compound, symmetry, case, theory, result
La2ZnTi2O8, P-4m2, at 300 K, r2SCAN, median speed (heat carriers along the worst direction) 2.2 km/s; median lifetime (heat carriers along the worst direction) 24 ps
PbTiO3, P21/m, at 300 K, r2SCAN, median speed (heat carriers along the best direction) 1.9 km/s; median lifetime (heat carriers along the best direction) 2.6 ps